Calculated properties

## TiSc2MnO6 (P2_1/c, no. 14)
r2SCAN+U results
nearest neighbours (Ti–O): 1.92 Å
nearest neighbours (Mn–O): 2.04 Å
nearest neighbours (Sc–O): 2.06 Å

## HoH3 (P-3c1)
DFT (r2SCAN) results
bulk over shear modulus: 1.42
longitudinal sound speed: 4.73 km/s
transverse sound speed: 2.85 km/s
mean sound speed: 3.15 km/s
Debye temperature: 447 K
minimum lattice thermal conductivity: 1.3 W/(m K)

## ZrSi2 (Pnma)
DFT (r2SCAN) results
elastic constant (C44): 124 GPa
elastic constant (C55): 55.9 GPa
elastic constant (C66): 111 GPa

## VCuRb2Se4 (Fddd, no. 70)
hybrid DFT (HSE06) results
calculated least direct gap: 2.19 eV
calculated band gap with spin-orbit coupling: 1.95 eV

## Cu2Ge3Te4 (C2/m)
r2SCAN+rVV10 results
mean Bader charge (Cu): 0.20 e
mean Bader charge (Ge): 0.45 e
mean Bader charge (Te): -0.43 e

## Ru3Mo (P6_3/mmc, no. 194)
DFT (r2SCAN) results
remark: metallic, and in good metals electrons carry most of the heat
electronic thermal conductivity by Wiedemann Franz at 300 K: 32 W/(m K)
bulk over shear modulus: 1.86
longitudinal sound speed: 6.81 km/s
transverse sound speed: 3.81 km/s
mean sound speed: 4.24 km/s
Debye temperature: 525 K
minimum lattice thermal conductivity: 1.4 W/(m K)

## NiCoTi6 (I4/mmm, no. 139)
DFT (r2SCAN) results
quadrupole coupling size (Ni): 1.76 MHz
highest NQR line (Ni): 0.881 MHz

## Ag2Mn3P4O14 (P-1, no. 2)
r2SCAN+U shifted to the HSE06 gap results
refractive index at 589 nm (at 21° from c): 1.75
refractive index at 589 nm (at 17° from b): 1.76
refractive index at 589 nm (at 27° from a): 1.78

## LuRa2PoO6 (Fm-3m, no. 225)
DFT (r2SCAN) results
states at the Fermi level per eV per atom of its element (Ra 6d): 0.002
states at the Fermi level per eV per atom of its element (Lu 5d): 0.13
states at the Fermi level per eV per atom of its element (Lu 4f): 0.063
states at the Fermi level per eV per atom of its element (Po 6p): 0.010
states at the Fermi level per eV per atom of its element (O 2p): 0.32

## KCaP (P4/nmm)
r2SCAN+rVV10 shifted to the HSE06 gap results
refractive index at long wavelengths: 2.29
electronic permittivity: 5.25
refractive index at 589 nm: 2.55
birefringence at long wavelengths: 0.041
birefringence at 589 nm: 0.036
onset of direct absorption at 1 per μm: 2.75 eV

## TiPdNi2O6 (R3, no. 146)
r2SCAN+U results
shear modulus: 92.0 GPa
Young's modulus: 241 GPa
Poisson ratio: 0.31
density: 6.01 g/cm³
hydrostatic bulk modulus: 210 GPa
universal anisotropy index: 0.18

## Ag2Sc (Cmcm, no. 63)
DFT (r2SCAN) results
absorption of a small sphere in water (400 to 700 nm): 26 μm²/μm³
absorption of a small sphere in water (700 to 1350 nm): 7.1 μm²/μm³

## Gd(SO3)F (P21/m)
DFT (r2SCAN) results
site moments (Gd): 6.84 μB

## AlGaAu3Cu (P2_1/m, no. 11)
DFT (r2SCAN) results
interband ε2 (0.5 eV): 115
interband ε2 (0.75 eV): 83
interband ε2 (1 eV): 52
interband ε2 (1.25 eV): 38
interband ε2 (1.5 eV): 31
interband ε2 (2 eV): 19

## C11H6ClMnO4S (P-1)
r2SCAN+rVV10 results
electron density of states mass: 9.1 m_e
effective density of conduction states at 300 K: 6.9e+20 per cm³
distance to the next conduction band: 0.35 eV
hole density of states mass: 19 m_e
effective density of valence states at 300 K: 2.1e+21 per cm³
distance to the next valence band: 0.02 eV

## LiRb2PS4 (Fddd, no. 70)
hybrid DFT (HSE06) results
calculated band gap: 3.8 eV